Simulation summary

PBEsol predicts that RbKMn2Cl6 [Cmmm] has a formation enthalpy of -1.45 eV per atom.
SevenNet-0 (machine-learned potential) predicts that Sr4Ni4Sn7Si [Cm] has a formation enthalpy of -0.51 eV per atom.
r2SCAN+SOC gives Ba5Ga2Al3Sn [No. 187] a formation enthalpy of -0.54 eV per atom.
HSE06 predicts that Zr4Ru [I4/m] (remark: doubtful: it includes the strain energy of another functional's geometry) has a formation enthalpy of -0.31 eV per atom.
PBEsol gives La2Rh3Ge [P63/mmc] a formation enthalpy of -0.79 eV per atom.
r2SCAN predicts that MoPb3O8 [Immm] has a formation enthalpy of -1.33 eV per atom.
HSE06+D3(BJ) gives an isolated sheet of TaPt2SSe5 [No. 8] (1-layer slab) (remark: doubtful: it includes the strain energy of another functional's geometry) a formation enthalpy of -0.35 eV per atom.
PET-MAD-S 1.6 (machine-learned potential) predicts that Ti2Au2AlGa3 [No. 69] has a formation enthalpy of -0.44 eV per atom.
MACE-MPA-0 (machine-learned potential) gives NiAuAgIn2 [No. 156] a formation enthalpy of -0.06 eV per atom.
r2SCAN predicts that Hg4Sn2SiGeAs8 [No. 38] has a formation enthalpy of 0.01 eV per atom.
rVV10 gives Si3GeS4 [Cm] a formation enthalpy of -0.45 eV per atom.
r2SCAN-L gives ScPd2Ga [No. 225] (remark: doubtful: it includes the strain energy of another functional's geometry) a formation enthalpy of -0.81 eV per atom.
LDA gives K4SnPbSe2Te2 [No. 6] (remark: doubtful: it includes the strain energy of another functional's geometry) a formation enthalpy of -0.80 eV per atom.
r2SCAN+SOC gives SrCu2In5 [No. 12] a formation enthalpy of -0.26 eV per atom.
r2SCAN predicts that FeGa2Al6 [No. 189] has a formation enthalpy of -0.05 eV per atom.
PBEsol gives InGaAl3As3Sb2 [No. 21] a formation enthalpy of -0.22 eV per atom.